alpha-Zr2N2S, P dopant on a N site (PN), site fraction 1/12 / HSE06 (remark: doubtful: it includes the strain energy of another functional's geometry) / substitution energy E_sub 3.99 eV
In5PtCa (P4/mmm, tetragonal), Ag dopant on an In site (AgIn) (11-fold site), site fraction 1/20 / HSE06 / substitution energy E_sub 0.24 eV
TaZrHfSi6 (P2, monoclinic), Pb dopant on a Ta site (PbTa), site fraction 1/4 / GGA-PBEsol / substitution energy E_sub 4.56 eV
Al3Pt4Sr2Si (C222, orthorhombic), Ni dopant on an Al site (NiAl) (4-fold site), site fraction 1/9 / HSE06 (remark: doubtful) / substitution energy E_sub 1.33 eV